Calculated properties

We ran r2SCAN on a single Co interstitial in amorphous SiOₓ, x = 1.5 (charge state 0, averaged over cells) (remark: the glass is a bond-switching model) and found that its total spin moment at the transition state (TS) of the hop is 1 μB, its first-neighbor distance of Co at the saddle point for migration is 1.99 Å and its strain energy of the glass at the transition state of migration is 0.55 eV.
We ran r2SCAN on r2SCAN+rVV10 geometries on an N atom (bonded to 2 C, and to Ti of the surface) of intact adsorbed pyridine on bare, unpassivated (101) surface of the anatase polymorph of TiO$_2$ (coverage = 0.86/nm2) and found that its ground-state q$_{Bader}$(N) is -1.35 e, its Bader charge on core-ionised N, counting the hole's positive charge is -1.21 e and its number of electrons gained by the adsorbate on core-hole formation from Bader analysis, which overestimates the charge transfer is 0.15.
When Sn on P's site in InAl3P4 (space group P-43m) (an ordered alloy) is calculated with r2SCAN (remark: this charge state isn't settled), the nearest-neighbour Sn–Al distance, charge state +2 is 2.63 Å, the off-center displacement of Sn (charge state +2) is 0.32 Å, the nearest-neighbour Sn–Al distance, charge state +1 is 2.58 Å and the off-center displacement of Sn (charge state +1) is 0.21 Å.
We ran r2SCAN on an O atom (bonded to 3 In and 1 Ga; 2.58 Å from the defect) at an O vacancy with one H 3.2 Å away (charge -1; as H on metal; the missing O was bonded to 4 In; the metals nearest to the vacant site are In at 1.8 Å, In at 1.8 Å, In at 2.4 Å, In at 3.8 Å and In at 3.8 Å) in amorphous In-Ga oxide (In:Ga = 3:1) (remark: such values missed their lab check; a learned potential made the glass; metals trap two of the electrons, and in HSE06 such forms are almost never as stable as charge +1) and found that its NQCC C_Q for ¹⁷O is -3.57 MHz and its asymmetry parameter of the nuclear quadrupole interaction is 0.47.
We ran ωB97X-D3(BJ) on the gas-phase oxygen transfer Rh(C2H4)2(acac) + N2O → RhO(C2H4)2(acac) + N2 (acac: acetylacetonate) and found that its Rh partial charge in the first reactant (Hirshfeld scheme) is 0.36 e, its reacting N-O bond distance in reactant 2 is 1.18 Å, its Mayer bond order (MBO) of the reactive N–O bond in the second reactant is 1.74 and its q$_{Hirshfeld}$(N) at the reaction site in reactant 2 is 0.22 e.
We ran PBE0-D3(BJ)/SMD//B3LYP-D4 on aqueous-phase scission of the yttrium–oxygen bond in Y(OH)$_2$(H$_2$O)-OY(OH)$_2$(H$_2$O) (a molecular model for Y$_2$O$_3$) by H$_2$O$_2$ (whose oxygen–oxygen bond stays intact) (3 extra explicit H2O, [etchant] = 1 M, incoming ligand coordinates to the metal first) (remark: this method missed its lab check; the change with temperature is unreliable; the metal has fewer neighbors than in many solids, so may react far more easily than its film; the metal may hold too few waters; ωB97M-V's barriers on metals are below measured ones; forms with a further bridge, which can be much lower, were left out) and found that its base-10 logarithm of the per-bond Eyring rate in s⁻¹ at 80 °C and an etchant concentration of 1 mol L⁻¹ is 6.6.
We ran r2SCAN+rVV10 on a Ti monomer at a close-packed step on Al(100) (remark: this method missed its lab check on metal adatoms; the adatom is metastable, as it's lower once it enters or rearranges the surface) and found that its energy change on adsorbing a free atom at the step's foot (negative if bound) is -3.947 eV.
We ran LAK on r2SCAN geometries on a Zn atom (bonded to 4 O; 3.89 Å from the defect) at an O vacancy with one H 2.1 Å away (charge -1; as H on metal; the missing O was bonded to 2 Ga and 1 Zn; the metals nearest to the vacant site are Ga at 1.4 Å, Ga at 1.4 Å, Zn at 2.1 Å, In at 3.1 Å and Zn at 3.1 Å) in amorphous In-Ga-Zn-O (In:Ga:Zn = 1:1:2) (remark: such values missed their lab check; a learned potential made the glass; metals trap two of the electrons, and in HSE06 such forms are almost never as stable as charge +1; the sign means little, as η is near 1) and found that its ⁶⁷Zn quadrupole coupling C_Q (eQV_zz/h) is -17.6 MHz.
When the reaction O(g) → O(surface) on clean Si$_{0.5}$Ge$_{0.5}$(100)-p(2×2) with asymmetric dimers after uptake of 6.5 O/nm² (1.23 nm² surface cell) is calculated with r2SCAN+rVV10 (remark: this method missed its lab check on metals; a rebuilt layer, which a real surface needn't reach; one random arrangement of the alloy), the mean differential reaction energy over the range from zero to this coverage is -7.01 eV.
When the reaction Si-O + CH3OH → Si-OCH3 + H-O of one molecule with one Si-O bond in vitreous HfSiO$_4$ (single site chosen for a low-energy product: bond length 1.59 Å, Si under attack bound to 4 O, departing O bound to 1 Si and 1 Hf with a bond angle of 103°) is calculated with PBE0-D3(BJ) on r2SCAN+rVV10 geometries (remark: barely checked against measurements; a learned potential made the glass; probably about 0.2 eV too low, to judge by coupled cluster on molecules; the search is unsure in glasses with a metal; leaves out any barrier to the bond's final parting), the reaction barrier measured from the free molecule and the empty glass is 0.82 eV.
When an interstitial W atom in alpha-Al$_2$O$_3$ (space group R-3c) (charge +2, spin 1, about S6 symmetry, nucleus: O with 4 Al at 1.89 to 2.17 Å and 1 W at 2.08 Å, 2.08 Å from the atom with the most spin, mean of 6 alike) is calculated with HSE06, the isotropic hyperfine interaction with the oxygen-17 nucleus is 0.36 MHz, the axial component of the ¹⁷O hyperfine tensor, (A∥ − A$_{iso}$)/2 is 2.68 MHz, the nuclear quadrupole coupling constant of ¹⁷O is 1.45 MHz, the nuclear quadrupole coupling asymmetry η is 0.87, the Voronoi spin population of the atom is 0.078 electrons and the spin-up minus spin-down p occupation in the atom's PAW sphere is 0.025 electrons.
When an interstitial Fe atom in iridium oxide IrO$_2$ (space group P4$_2$/mnm) is calculated with r2SCAN, the Fe Bader charge is 1.44 e, the local magnetic moment on Fe is 3.49 μB, the relaxation volume is 11.7 Å3, the minimum Fe-O distance is 1.94 Å and the minimum Fe-Ir distance is 2.49 Å.